Calculated properties

formula & symmetry & case & functional & remark & result \\
\hline
anatase TiO2 & I41/amd & Li migration by the interstitial mechanism, path: the lowest for long-range travel, charge +1 & r2SCAN & not checked against measurements & migration barrier E$_m$ 0.56 eV; migration volume (positive if pressure raises the barrier) 0.7 Å^3; rate of change of the diffusion barrier with equibiaxial tensile strain in the (001) plane 25 meV/%; lower limit over orientations of the slope of hopping barrier versus tensile strain, uniaxial loading along [100] -40 meV/%; highest change in migration barrier per unit tensile strain over all orientations, uniaxial stress along [100] 60 meV/% \\
hafnium zirconium oxide (HfZrO$_4$) & Pc, no. 7 & Mn hopping between interstitial positions, an ordered alloy, path: the lowest for long-range travel along one line, charge +3 & r2SCAN & not checked against measurements & migration barrier E$_m$ 2.45 eV \\